Computed values

the gas-phase protolysis RhCl(CO)2 + HCOOH → Rh(HCOO)(CO)2 + HCl
functional: ωB97X-D3(BJ)
ΔS_rxn at 298 K and 1 bar: -42.4 J/(mol K)
change in zero-point energy on reaction: -9.5 kJ/mol

the gas-phase abstraction MoF5 + SiH3 → MoF4 + SiH3F
functional: ωB97X-D3(BJ)
ΔS_rxn at 298 K and 1 bar: 2.2 J/(mol K)
change in zero-point energy on reaction: 7.0 kJ/mol

bimolecular gas-phase abstraction step OH + SiHCl3 → H2O + SiCl3
functional: ωB97X-D3(BJ)
ΔS_rxn at 298 K and 1 bar: 10.8 J/(mol K)
change in zero-point energy on reaction: 9.2 kJ/mol

gas-phase oxidative addition Rh(EtCp)(CO) + SiH4 → RhH(EtCp)(SiH3)(CO)
functional: ωB97X-D3(BJ)
ΔS_rxn at 298 K and 1 bar: -158.7 J/(mol K)
change in zero-point energy on reaction: 12.5 kJ/mol

homogeneous gas-phase protolytic reaction between NiCl2 and HCOOH producing Ni(HCOO)Cl and HCl
functional: ωB97X-D3(BJ)
ΔS_rxn at 298 K and 1 bar: 0.8 J/(mol K)
change in zero-point energy on reaction: -12.3 kJ/mol

vapor-phase oxidative addition (OA) step Ni(PF3)3 + SiH2Cl2 → Ni(SiH2Cl)Cl(PF3)3
functional: ωB97X-D3(BJ)
remark: a species has a lower, rearranged form
ΔS_rxn at 298 K and 1 bar: -188.6 J/(mol K)
change in zero-point energy on reaction: 5.6 kJ/mol

gas-phase silylation reaction IrCl(CO)3 + SiH4 → Ir(SiH3)(CO)3 + HCl
functional: ωB97X-D3(BJ)
ΔS_rxn at 298 K and 1 bar: 13.2 J/(mol K)
change in zero-point energy on reaction: -2.8 kJ/mol

the gas-phase protolysis Pt(acac)2 + HI → Pt(acac)I + Hacac, Hacac: acetylacetone (enol), acac: acetylacetonate
functional: ωB97X-D3(BJ)
ΔS_rxn at 298 K and 1 bar: 80.6 J/(mol K)
change in zero-point energy on reaction: 6.0 kJ/mol

gas-phase reaction HfI4 + Si(OH)3(Si(OH)3) → Hf(Si(OH)3)I3 + SiI(OH)3, second reactant: a molecular model of an oxygen vacancy, which is an Si-Si bond; surface modeled: silica
functional: ωB97X-D3(BJ)
remark: the pair has a much lower bound form, so the molecule may stay on the site instead; the new group bends back onto the metal, which a surface may not allow
ΔS_rxn at 298 K and 1 bar: 28.2 J/(mol K)
change in zero-point energy on reaction: -2.2 kJ/mol

gas-phase ligand exchange Rh(cod)Cp + AlCl3 → Rh(cod)Cl + AlCpCl2, cod: 1,5-cyclooctadiene
functional: ωB97X-D3(BJ)
ΔS_rxn at 298 K and 1 bar: 32.1 J/(mol K)
change in zero-point energy on reaction: 0.0 kJ/mol

vapor-phase oxidative addition (OA) step IrCl(CO)2 + Si2H6 → Ir(SiH3)2Cl(CO)2
functional: ωB97X-D3(BJ)
ΔS_rxn at 298 K and 1 bar: -178.2 J/(mol K)
change in zero-point energy on reaction: 7.5 kJ/mol

gas-phase formation of Cu(C2H5) and Zn(C2H5)I from CuI and Zn(C2H5)2 via ligand exchange
functional: ωB97X-D3(BJ)
ΔS_rxn at 298 K and 1 bar: 6.7 J/(mol K)
change in zero-point energy on reaction: 0.1 kJ/mol